DFT results

GGA-PBE predicts that the neutral magnesium vacancy (V(Mg)) in Mg3NH3 (Pm-3m) (56-atom cell) (remark: doubtful: the moment doesn't fit the electron count, so bands are partly filled on this k-mesh) has a total spin moment m_s of the cell of 1.429 μB and a largest on-site spin moment of 0.277 μB.
LAK predicts that the neutral tantalum vacancy (V(Ta)) (next to 6 P) in ordered Ta0.5Nb0.5As0.25P0.75 (Cm) (24-atom cell) (remark: doubtful) has a total spin moment m_s of the cell of 0.968 μB.
r2SCAN+rVV10 gives a bromine atom occupying a selenium lattice site (Br(Se)) (next to 2 Pt and 1 Se) in PtPdSe2S2 (P-1) (12.5% Br) a total spin moment m_s of the cell of 1 μB and a largest on-site spin moment of 0.340 μB.
LDA gives a phosphorus atom occupying an oxygen lattice site (P(O)) (next to 1 Si) in hafnium silicate (HfSiO4) (P-6m2) (1 in 24) a total spin moment m_s of the cell of 1.001 μB and a largest on-site spin moment of 0.330 μB.
r²SCAN predicts that an antimony atom occupying a zirconium lattice site (Sb(Zr)) in ZrSeF2 (P4/mmm) (1 in 8) (remark: doubtful: the moment doesn't fit the electron count, so bands are partly filled on this k-mesh) has a total spin moment m_s of the cell of 0.574 μB and a largest on-site spin moment of 0.139 μB.
GGA-PBE predicts that a titanium atom occupying a bismuth lattice site (Ti(Bi)) in bismuth oxyselenide (Bi2O2Se) (I4/mmm) (1 in 10) has a total spin moment m_s of the cell of 0.927 μB and a largest on-site spin moment of 0.602 μB.
GGA-PBE gives MgAl7P8 (P-4m2) (far pair) (remark: doubtful: the moment doesn't fit the electron count, so bands are partly filled on this k-mesh) a total spin moment m_s of the cell of 0.848 μB and a largest on-site spin moment of 0.046 μB.
optB88-vdW predicts that a neutral boron self-interstitial (B(i)) in BaB2S4 (Cc) (28-atom cell) has a total spin moment m_s of the cell of 1 μB and a largest on-site spin moment of 0.529 μB.
PBE+D3 predicts that the neutral phosphorus vacancy (V(P)) (site 2 of 2) in ordered AlP0.75As0.25 (Amm2) (under -1.2% of biaxial strain in the (001) plane, 32-atom cell) has a total spin moment m_s of the cell of 0.999 μB and a largest on-site spin moment of 0.319 μB.
LDA gives V substituting for Cd in CdHgSTe (P3m1) (under +0.8% of biaxial strain in the (0001) plane (on the ordered crystal's own axes), 11.1% V) (remark: doubtful: the moment doesn't fit the electron count, so bands are partly filled on this k-mesh) a total spin moment m_s of the cell of 2.25 μB and a largest on-site spin moment of 2.265 μB.
GGA-PBE predicts that a carbon atom occupying a nitrogen lattice site (C(N)) (next to 4 Sc and 2 Y) in YSc2N3 (Cmcm) (8.33% C) (remark: doubtful) has a total spin moment m_s of the cell of 0.185 μB and a largest on-site spin moment of 0.073 μB.
LDA gives an iodine atom occupying a tellurium lattice site (I(Te)) (site 1 of 4) in ordered Hg0.25Zn0.75S0.5Te0.5 (P3m1) (1 in 12) (remark: doubtful) a total spin moment m_s of the cell of 0.000 μB and a largest on-site spin moment of 0.000 μB.
GGA-PBE gives an antimony atom occupying a magnesium lattice site (Sb(Mg)) in SrMg2N2 (P-3m1) (5.56% Sb) (remark: doubtful) a total spin moment m_s of the cell of 0.405 μB and a largest on-site spin moment of 0.017 μB.
GGA-PBEsol predicts that the neutral copper vacancy (V(Cu)) in delafossite copper scandium oxide (R-3m) (28-atom cell) (remark: doubtful) has a total spin moment m_s of the cell of 1 μB and a largest on-site spin moment of 0.129 μB.
r²SCAN gives Pb substituting for Al (site 1 of 3) in LiCu3Al4O8 (C2) (1 in 8) a total spin moment m_s of the cell of 1 μB and a largest on-site spin moment of 0.429 μB.
GGA-PBEsol predicts that a gold atom occupying a zinc lattice site (Au(Zn)) in Cd2ZnS2Se (P3m1) (1 in 4) (remark: doubtful: the moment doesn't fit the electron count, so bands are partly filled on this k-mesh) has a total spin moment m_s of the cell of 0.554 μB and a largest on-site spin moment of 0.134 μB.
GGA-PBE gives an antimony atom occupying a sulfur lattice site (Sb(S)) (next to 4 Zn) in ordered Mg0.5Zn0.5S0.5Se0.5 (P3m1) (1 in 12) (remark: doubtful: the moment doesn't fit the electron count, so bands are partly filled on this k-mesh) a total spin moment m_s of the cell of 0.559 μB and a largest on-site spin moment of 0.102 μB.
GGA-PBEsol gives the neutral silicon vacancy (V(Si)) (site 2 of 2) in GeSi2N4 (Cc) (28-atom cell) a total spin moment m_s of the cell of 4 μB and a largest on-site spin moment of 0.435 μB.
GGA-PBE predicts that a neutral Se vacancy in a sheet of HfSSe (36-atom cell) (remark: doubtful) has a total spin moment m_s of the cell of 0.000 μB.
GGA-PBEsol gives C substituting for N in Ba2ZnN2 (Immm) (under -1% of biaxial strain in the (100) plane, 10% C) a total spin moment m_s of the cell of 1 μB and a largest on-site spin moment of 0.296 μB.
GGA-PBEsol gives the neutral oxygen vacancy (Vac(O)) (2-fold site) in orthorhombic vanadium pentoxide (Pmmn) (28-atom cell) (remark: doubtful: the moment doesn't fit the electron count, so bands are partly filled on this k-mesh) a total spin moment m_s of the cell of 1.875 μB and a largest on-site spin moment of 0.344 μB.
r²SCAN gives a niobium atom occupying a molybdenum lattice site (Nb(Mo)) in molybdenum trioxide-II (1 in 8) (remark: doubtful) a total spin moment m_s of the cell of 0.204 μB and a largest on-site spin moment of 0.090 μB.
GGA-PBE predicts that the neutral oxygen vacancy (V(O)) (next to 1 Ta) in ordered KTa0.5Nb0.5O3 (P4mm) (30-atom cell) (remark: doubtful: the moment doesn't fit the electron count, so bands are partly filled on this k-mesh) has a total spin moment m_s of the cell of 0.930 μB and a largest on-site spin moment of 0.159 μB.
r2SCANh predicts that a tin atom occupying a gallium lattice site (Sn(Ga)) in CdInGaSe4 (I-4) (1 in 5) (remark: doubtful) has a total spin moment m_s of the cell of 1 μB.